ScBP2 (space group P-3m1) was studied in r²SCAN, where its electronic DOS in a window of about ±0.2 eV centered on the Fermi energy equals 0.239 states/eV per atom.